Simulation summary

An O atom (bonded to 2 Ga and 2 Zn; 3.67 Å from the defect) at an O vacancy (charge 0; the missing O was bonded to 3 Ga and 1 Zn; nearest metals Ga at 1.4 Å, Ga at 1.8 Å, Ga at 2.4 Å, Zn at 2.5 Å and Ga at 3.7 Å) in amorphous In-Ga-Zn oxide (In:Ga:Zn = 1:4:1) was studied in LAK on r2SCAN geometries (remark: such values missed their lab check; a learned potential made the glass), where its ¹⁷O quadrupolar coupling constant C_Q equals -2.22 MHz.